{"compound": "m-HfO₂", "system": "Zr–Zr complex (Zr_Hf–Zr_Hf), charge -1, spin 1/2, about C1 symmetry, nucleus: Hf with 7 O at 2.05 to 2.25 Å, 5.76 Å from the atom with the most spin", "method": "PBEsol on HSE06 geometries", "remark": "hardly checked against measurements for such a metal; the isotropic part lacks core polarization", "isotropic hyperfine coupling constant of ¹⁷⁷Hf [MHz]": 14.7, "¹⁷⁷Hf anisotropic hyperfine parameter b (A∥ = a + 2b) [MHz]": -0.44}